First-principles data

low-k organosilicate glass (SiCOH) with a 1:3 CH3:Si ratio (Si30C10O55H30 supercell), reaction Si-O + NH3 → Si-NH2 + H-O of one molecule with one Si-O bond, saddle-point geometry for one typical bond, originally r(Si–O) = 1.62 Å, θ(Si–O–Si) = 137°, CN(attacked Si) = 4 O, CN(leaving O) = 2 Si
functional: r2SCAN+rVV10
remark: the glass is a bond-switching model
imaginary wavenumber with the rest of the glass held still: 337 cm-1
distance from the attacked Si to the leaving O: 2.06 Å
distance from the attacked Si to the molecule's N: 1.84 Å
distance from the molecule's N to the transferred H: 1.42 Å
distance from the leaving O to the transferred H: 1.09 Å

low-density amorphous InGaZnO4 (4.75 g/cm³), Ga atom (bonded to 4 O at 1.83 to 1.89 Å), defect-free quenched configuration #2
functional: LAK on r2SCAN geometries
remark: such values missed their lab check; a learned potential made the glass; the sign means little, as η is near 1
quadrupole coupling C_Q of ⁷¹Ga: 15.7 MHz

wurtzite CoO(0001) with 5.7 bridging OH per nm² (a model of native cobalt oxide), reaction pyridine → C5H4N* + H* (by C-H scission), cell footprint 1.40 nm², gas pressure set to 10 Pa
functional: transition-state theory on r2SCAN+rVV10
remark: this method missed its lab check on sticking probabilities; a lower path may exist; includes a rearrangement of the surface; other bonds change too
Arrhenius activation energy of the reaction from the adsorbed state (250 °C): 0.91 eV
log10 of the prefactor of the reaction from the adsorbed state in s⁻¹ (250 °C): 12.9
log10 of the rate constant of the reaction from the adsorbed state in s⁻¹ (250 °C): 4.1
log10 of the forward rate per site in s⁻¹, ignoring the reverse reaction (250 °C): 2.5

an O vacancy near the interface of amorphous HfO2 on amorphous In2O3, 0.3 Å into the amorphous In2O3 from interface 2, at a site bonded to 2 Hf + 2 In
functional: TASK
remark: one site in one model; shallow levels aren't counted; the defect moves or rebonds away from this site; a lower structure may be missing
stable charge across the gap of amorphous In2O3: 2 e

polar Pca2₁ phase of HfO2 with 12.5 cat.% La and compensating vacancies on 3.12% of O sites, (111) layer strained biaxially by 0%, random alloy modelled by a single Hf28La4O62 SQS, no domain walls, long axis as 1 and polarization direction as 3, fluorite taken as the nonpolar reference
functional: r2SCAN+rVV10
remark: not checked against measurements
piezoelectric constant d33,f of a clamped film (along its normal): -0.79 pm/V

Ti5Si3 in P63/mcm, jump of one host Ti atom into a neighboring Ti vacancy, 3.12 Å jump with fractional vector -0.08, 0.33, 0.25, from the 4d Ti site to the 6g Ti site
functional: PBEsol
remark: not checked against measurements
energy barrier: 2.29 eV
energy barrier of the reverse jump: 3.03 eV

wurtzite AlN in P63mc, phosphorus interstitial (P_i), -1 charge state, 1 × 10²⁰ defects per cm³, at 300 K within the relaxation time approximation, excluding scattering by free carriers
functional: PBEsol (partly with r2SCAN force constants) + T-matrix and Boltzmann transport
remark: the same calculation in r2SCAN missed its lab check on dopants that give free carriers; the defect's scattering is probably a little low
phonon frequency (below which 50% of the heat is carried): 6.2 THz
phonon mean free path (below which 50% of the heat is carried): 43 nm

the reaction CHNH2* → CNH2* + H* on Ni(111)
functional: r2SCAN+rVV10//rev-vdW-DF2
remark: not checked against measurements
reaction energy (each species adsorbed separately): -0.58 eV